{"formula": "Bi1 F1 Te1", "sg": "P63mc", "xc": "r²SCAN", "lowest optical phonon at the zone centre (negative if imaginary) [cm⁻¹]": 10.21, "mean electronic relative permittivity": 8.083, "long-wavelength refractive index (mean over directions)": 2.843}
{"formula": "LaZn2InGe", "sg": "Imm2", "xc": "GGA-PBEsol", "lowest optical phonon at the zone centre (negative if imaginary) [cm⁻¹]": 30.47}
{"formula": "Li2 Na1 Rh3 Sn3 Zr3", "sg": "Imm2", "case": "6 GPa", "xc": "r²SCAN", "theoretical smallest direct gap [eV]": 1.576}
{"formula": "RuIr3", "sg": "I4/mmm", "xc": "vdW-DF3-opt2", "formation energy [eV per atom]": -0.03}
{"formula": "Ti4Cr", "sg": "I4/m", "xc": "HSE", "density of states within about 0.2 eV of the Fermi level [states/eV per atom]": 0.725}
{"formula": "ZnAl2SnO6", "sg": "P-3m1", "case": "+1.6% biaxial strain in the (0001) plane", "xc": "MACE-MPA-0+D3(BJ) (machine-learned potential)", "energy relative to the unstrained cell [meV/atom]": 5.300, "mean in-plane stress, positive in tension [GPa]": 4.544}
{"formula": "antifluorite rubidium oxide", "xc": "HSE", "theoretical band gap [eV]": 2.64}
{"formula": "rutile tin dioxide", "case": "-1% uniaxial strain parallel to [001]", "xc": "r²SCAN", "mean transverse strain [%]": 0.353}
{"formula": "In1 Na1 Te2", "sg": "P-3m1", "xc": "BEEF-vdW", "elastic constant C13 [GPa]": 14.73, "elastic constant C33 [GPa]": 44.45, "elastic constant C44 [GPa]": 10.05, "Poisson's ratio (Hill average)": 0.314, "longitudinal speed of sound in a polycrystal [km/s]": 2.933, "transverse speed of sound in a polycrystal [km/s]": 1.529}
{"formula": "Mo5 W1", "sg": "Cmmm", "xc": "HSE", "formation energy [eV per atom]": 0.00}
{"formula": "Cu5 Ir1", "sg": "R32", "xc": "GGA-PBEsol", "resistivity times mean free path, ρλ (in the basal plane) [10⁻¹⁶ Ω m²]": 12.36, "resistivity times mean free path, ρλ (along c) [10⁻¹⁶ Ω m²]": 15.49, "Poisson's ratio (Hill average)": 0.359, "longitudinal speed of sound in a polycrystal [km/s]": 4.853, "transverse speed of sound in a polycrystal [km/s]": 2.275, "elastic Debye temperature [K]": 333.7}
{"formula": "Bi1 Ca2 Mg1 N1", "sg": "P4/mmm", "case": "constrained to the Ca2MgNSb lattice", "xc": "HSE", "theoretical band gap [eV]": 0.00}
{"formula": "Al1 Au3 Rh2 S6", "sg": "C2/m", "xc": "GGA-PBEsol", "theoretical band gap [eV]": 1.04}
{"formula": "Al7 As2 P4 Sb1", "sg": "R3m", "xc": "GGA-PBEsol", "formation energy [eV per atom]": -0.44}
{"formula": "Au2 Cd1 Sc1", "sg": "Fm-3m", "xc": "GGA-PBEsol", "density [g/cm³]": 12.47, "mean distance to the nearest neighbour [Å]": 2.878, "lattice constant a [Å]": 6.646, "mean distance from the Sc site to its 8 nearest neighbours [Å]": 2.878}
{"formula": "Ba2CuO2F2", "sg": "I4/mmm", "xc": "vdW-DF2", "volume [Å³ per atom]": 17.4}
{"formula": "Cd1 Hg2 Mg1 S4", "sg": "Pm", "xc": "PET-MAD-S 1.6 (machine-learned potential)", "remark": "without LO-TO splitting", "highest zone-center phonon [cm⁻¹]": 339}
{"formula": "Ag1 Cu1 La1 Sr1", "sg": "F-43m", "xc": "PET-OMat-S (machine-learned potential)", "remark": "without LO-TO splitting", "highest zone-center phonon [cm⁻¹]": 122}
{"formula": "As4 Au2 Ba3 Zn2", "sg": "P-3m1", "case": "+3% [1-100] uniaxial strain, lateral dimensions fixed", "xc": "r²SCAN", "mean distance to the nearest neighbour [Å]": 2.799, "shortest distance from As to its first shell of neighbours [Å]": 2.537, "longest distance from As to its first shell of neighbours [Å]": 2.773}
{"formula": "bixbyite Al2O3", "sg": "Ia-3", "xc": "GGA-PBEsol", "lowest optical phonon at the zone centre (negative if imaginary) [cm⁻¹]": 242.0}
{"formula": "Er1 F1 S1", "sg": "P4/nmm", "xc": "WC", "remark": "not the ground state", "theoretical band gap [eV]": 0.00}
{"formula": "Hf1 Ni3 Zn4", "sg": "I4/mmm", "case": "constrained to the HfTi3Zn4 lattice", "xc": "SCAN", "magnetic moment [μB per atom]": 0.24}
{"formula": "Ir3 Si1", "sg": "P4/mmm", "xc": "HSE", "elastic Debye temperature [K]": 351.3}
{"formula": "AgCuHgSnTe4", "sg": "I-4", "xc": "DFT-LDA", "lowest optical phonon at the zone centre (negative if imaginary) [cm⁻¹]": 31.14}
{"formula": "C3 Mo2 Si1 Zr2", "sg": "Imm2", "xc": "HSE", "theoretical band gap [eV]": 0.00}
{"formula": "bismuth oxyselenide", "sg": "I4/mmm", "case": "+0.5% uniaxial strain parallel to [001]", "xc": "DD-RSH-CAM", "theoretical smallest direct gap [eV]": 2.126}
{"formula": "Fr2 K6 Se1 Te3", "sg": "Fmm2", "case": "constrained to the Fr2Rb6Te3Se lattice", "xc": "GGA-PBEsol", "lowest optical phonon at the zone centre (negative if imaginary) [cm⁻¹]": 12.55, "mean electronic relative permittivity": 3.633, "long-wavelength refractive index (mean over directions)": 1.906}
{"formula": "Al1 Au1 Mg1", "sg": "F-43m", "xc": "HSE", "theoretical band gap [eV]": 0.00}
{"formula": "Cu1 Ga2 La1 Zn1", "sg": "I-4m2", "xc": "MACE-MPA-0 (machine-learned potential)", "lowest optical phonon at the zone centre (negative if imaginary) [cm⁻¹]": 40.52}
{"formula": "Ba1 Li2 O2", "sg": "P-3m1", "xc": "BEEF-vdW", "remark": "without LO-TO splitting", "highest zone-center phonon [cm⁻¹]": 547}
{"formula": "In2 Mg1 Rh3", "sg": "P-3m1", "xc": "r²SCAN", "formation energy [eV per atom]": -0.60}
{"formula": "CrB-type YGe", "sg": "Cmcm", "case": "+1.2% shear strain between [010] and [100]", "xc": "GGA-PBEsol", "remark": "without LO-TO splitting", "highest zone-center phonon [cm⁻¹]": 212}